* SnCuAg₂ in Pmm2, +0.5% uniaxial strain along [001]: PET-OMat-S (machine-learned potential) energy relative to the unstrained cell 0.090 meV/atom, uniaxial stress, positive in tension 0.154 GPa
* Ga₃AlCu₄O₈ in P3̄m1, -2.4% biaxial strain in the (0001) plane: PET-OMAD-S (machine-learned potential) energy relative to the unstrained cell 11.91 meV/atom, mean in-plane stress, positive in tension -7.788 GPa
* zinc-blende indium nitride, +2% uniaxial strain along [111]: PET-OMat-S (machine-learned potential) energy relative to the unstrained cell 3.887 meV/atom, uniaxial stress, positive in tension 3.925 GPa
* zinc-blende ZnS, -2.4% biaxial strain in the (001) plane: Stillinger-Weber (force field) energy relative to the unstrained cell 7.793 meV/atom, mean in-plane stress, positive in tension -2.985 GPa
* SnInAu in Cm, +2% biaxial strain in the (001) plane: MACE-MPA-0 (machine-learned potential) energy relative to the unstrained cell 4.534 meV/atom, mean in-plane stress, positive in tension 1.383 GPa
* ZnCd₂Se₃ in I4̄m2, -1% biaxial strain in the (001) plane: MACE-MPA-0+D3(BJ) (machine-learned potential) energy relative to the unstrained cell 0.625 meV/atom, mean in-plane stress, positive in tension -0.380 GPa
* NiPt₂Co in Pmmm, +3% biaxial strain in the (100) plane: PET-OMat-S (machine-learned potential) energy relative to the unstrained cell 26.94 meV/atom, mean in-plane stress, positive in tension 10.47 GPa
* sodium scandium tetrafluoride (NaScF₄) in P6̄, -1% biaxial strain in the (11-20) plane: r2SCAN energy relative to the unstrained cell 1.487 meV/atom, mean in-plane stress, positive in tension -1.810 GPa